Calculated properties

formula & symmetry & functional & formation energy per atom [eV/atom] \\
\hline
RbAlAsH & P3m1 & RPA@r2SCAN & -0.60 \\